[r²SCAN] In3GaAl2As2Sb4 (C2): average DOS within approximately ±0.4 eV of the Fermi level = 0.358 states/eV per atom